orthorhombic B8N3P4As in #25, Ge substituting for B (GeB) (site 1 of 6), 1 in 32; CAM-B3LYP; calculated widest gap in the density of states around EF 3.488 eV; calculated HOMO-LUMO gap 3.488 eV; total spin magnetic moment of the cell 1 Bohr magnetons; largest atomic spin magnetic moment 0.194 Bohr magnetons